DFT results

| Formula | Symmetry | Functional | Volume per atom [Å³/atom] |
|---|---|---|---|
| SnZnNa2O4 | #12 | DFT-PBEsol | 11 |